Computed values

Task: estimate the PBEsol on rescaled r2SCAN geometries result for a freestanding 0.87-nm-thick (111)-oriented thin film of orthorhombic titanium disilicide (No. 70) (with a the shortest axis and c the longest, 14 atomic layers, both faces Si-terminated and cut 0.28 Å above the next Si layer, with 4.4 O atoms/nm² adsorbed in an ordered layer on the top face, 300 K, current along [1-10]) (remark: not checked against measurements; partly reconstructed from the ideal cut).
Answer: G_ball/W (ΔEF = -0.2 eV) 4.85 G₀/nm, G_ball/W (ΔEF = -0.1 eV) 5.04 G₀/nm, G_ball/W (ΔEF = +0.1 eV) 3.57 G₀/nm and G_ball/W (ΔEF = +0.2 eV) 3.45 G₀/nm

Q: What does PBEsol + non-self-consistent spin-orbit coupling on rescaled r2SCAN geometries give for a freestanding 3.92-nm-thick (0001)-oriented thin film of trigonal ditantalum nitride (No. 164) (24 atomic layers, both faces Ta-terminated and cut 1.26 Å above the next N layer, 300 K, current along [11-20]) (remark: not checked against measurements)?
A: The G_ball/W (ΔEF = -0.2 eV) is 30.6 G₀/nm, the G_ball/W (ΔEF = -0.1 eV) is 25.7 G₀/nm, the G_ball/W (ΔEF = +0.1 eV) is 28.0 G₀/nm and the G_ball/W (ΔEF = +0.2 eV) is 28.2 G₀/nm.

Task: estimate the PBEsol + non-self-consistent spin-orbit coupling result for a freestanding 0.68-nm-thick (111)-oriented thin film of cubic platinum (No. 225) (3 atomic layers, with 7.5 O atoms/nm² adsorbed in an ordered layer on the top face, 300 K, current along [10-1]) (remark: not checked against measurements).
Answer: Sharvin conductance per unit width 8.29 G₀/nm, ballistic conductance per unit cross-sectional area 0.947 ×10¹⁵ S/m², bulk-normalized ballistic conductance per area 0.537, (σ/τ)/(σ/τ)_bulk at equal constant τ 0.360 and ballistic conductance relative to the clean film along the same crystal direction 0.592

Q: What does PBEsol on rescaled r2SCAN geometries give for a freestanding 0.78-nm-thick (101̄1)-oriented thin film of hexagonal tantalum disilicide (No. 180) (20 atomic layers, both faces Si-terminated and cut 0.67 Å above the next Si layer, 300 K, current along [11-2-3]) (remark: not checked against measurements)?
A: The Sharvin conductance per unit width is 1.97 G₀/nm, the ballistic conductance per unit cross-sectional area is 0.197 ×10¹⁵ S/m², the bulk-normalized ballistic conductance per area is 0.516 and the (σ/τ)/(σ/τ)_bulk at equal constant τ is 0.173.

Q: What does PBEsol on rescaled r2SCAN geometries give for a freestanding 0.64-nm-thick (111)-oriented thin film of cubic tantalum nitride (No. 225) (5 atomic layers, both faces Ta-terminated, 300 K, current along [1-21]) (remark: not checked against measurements)?
A: The G_ball/W (ΔEF = -0.2 eV) is 5.17 G₀/nm, the G_ball/W (ΔEF = -0.1 eV) is 4.82 G₀/nm, the G_ball/W (ΔEF = +0.1 eV) is 7.16 G₀/nm and the G_ball/W (ΔEF = +0.2 eV) is 7.64 G₀/nm.

Q: What does PBEsol + non-self-consistent spin-orbit coupling on rescaled r2SCAN geometries give for a freestanding 1.09-nm-thick (111)-oriented thin film of cubic triniobium aluminide (No. 223) (15 atomic layers, both faces Al-terminated, 300 K, current along [10-1]) (remark: not checked against measurements)?
A: The Sharvin conductance per unit width is 3.17 G₀/nm, the ballistic conductance per unit cross-sectional area is 0.227 ×10¹⁵ S/m², the bulk-normalized ballistic conductance per area is 0.243 and the (σ/τ)/(σ/τ)_bulk at equal constant τ is 0.112.

Task: estimate the PBEsol on rescaled r2SCAN geometries result for a freestanding 1.17-nm-thick (101̄0)-oriented thin film of hexagonal ruthenium (No. 194) (10 atomic layers, both faces Ru-terminated and cut 0.78 Å above the next layer, with 8.7 Cl atoms/nm² adsorbed in an ordered layer on the top face, 300 K, current along [1-210]) (remark: not checked against measurements; functionals differ widely on its moments; the adsorbed atoms are so close that they probably repel and overlap).
Answer: Sharvin conductance per unit width 18.6 G₀/nm, ballistic conductance per unit cross-sectional area 1.24 ×10¹⁵ S/m², bulk-normalized ballistic conductance per area 0.840, (σ/τ)/(σ/τ)_bulk at equal constant τ 0.573, majority-spin ballistic conductance fraction G_maj/(G_maj + G_min) 50 % and ballistic conductance relative to the clean film along the same crystal direction 0.883

Q: What does DFT (r2SCAN) give for a freestanding 0.65-nm-thick (112̄0)-oriented thin film of hexagonal molybdenum phosphide (No. 187) (4 atomic layers, with 5.6 O atoms/nm² adsorbed in an ordered layer on the top face, 300 K, current along [1-100]) (remark: not checked against measurements; a lower magnetic state may have been missed; magnetic here, unlike the bulk, perhaps spuriously; functionals differ widely on its moments; very sensitive to the Fermi level; another spin state competes)?
A: The G_ball/W (ΔEF = -0.2 eV) is 2.26 G₀/nm, the G_ball/W (ΔEF = -0.1 eV) is 1.11 G₀/nm, the G_ball/W (ΔEF = +0.1 eV) is 2.29 G₀/nm and the G_ball/W (ΔEF = +0.2 eV) is 2.91 G₀/nm.

Q: What does DFT (r2SCAN) give for a freestanding 0.65-nm-thick (0001)-oriented thin film of hexagonal osmium (No. 194) (3 atomic layers, with 7.7 N atoms/nm² adsorbed in an ordered layer on the top face, 300 K, current along [1-100]) (remark: not checked against measurements)?
A: The G_ball/W (ΔEF = -0.2 eV) is 9.21 G₀/nm, the G_ball/W (ΔEF = -0.1 eV) is 10.3 G₀/nm, the G_ball/W (ΔEF = +0.1 eV) is 10.4 G₀/nm and the G_ball/W (ΔEF = +0.2 eV) is 9.67 G₀/nm.

Q: What does DFT (r2SCAN) give for a freestanding 0.68-nm-thick (112)-oriented thin film of tetragonal niobium arsenide (No. 109) (6 atomic layers, unlike faces with the top one Nb-terminated, with 3.2 F atoms/nm² adsorbed in an ordered layer on the top face, 300 K, current along [1-10]) (remark: not checked against measurements; magnetic here, unlike the bulk, perhaps spuriously; functionals differ widely on its moments; very sensitive to the Fermi level)?
A: The G_ball/W (ΔEF = -0.2 eV) is 1.03 G₀/nm, the G_ball/W (ΔEF = -0.1 eV) is 0.558 G₀/nm, the G_ball/W (ΔEF = +0.1 eV) is 1.79 G₀/nm and the G_ball/W (ΔEF = +0.2 eV) is 2.25 G₀/nm.

Task: estimate the DFT (r2SCAN) result for a freestanding 0.73-nm-thick (100)-oriented thin film of cubic osmium monosilicide (No. 221) (5 atomic layers, both faces Si-terminated, 300 K, current along [011]) (remark: not checked against measurements; a lower magnetic state may have been missed; magnetic here, unlike the bulk, perhaps spuriously; functionals differ widely on its moments; another spin state competes).
Answer: Sharvin conductance per unit width 4.76 G₀/nm, ballistic conductance per unit cross-sectional area 0.502 ×10¹⁵ S/m², bulk-normalized ballistic conductance per area 1.10, (σ/τ)/(σ/τ)_bulk at equal constant τ 0.429 and majority-spin ballistic conductance fraction G_maj/(G_maj + G_min) 35 %

Q: What does RPBE on rescaled r2SCAN geometries give for a freestanding 3.66-nm-thick (001)-oriented thin film of tetragonal zirconium trialuminide (No. 139) (D023 structure, 25 atomic layers, both faces Al-terminated and cut 2.14 Å above the next Al/Zr layer, 300 K, current along [010]) (remark: not checked against measurements)?
A: The G_ball/W (ΔEF = -0.2 eV) is 18.9 G₀/nm, the G_ball/W (ΔEF = -0.1 eV) is 20.2 G₀/nm, the G_ball/W (ΔEF = +0.1 eV) is 21.5 G₀/nm and the G_ball/W (ΔEF = +0.2 eV) is 23.6 G₀/nm.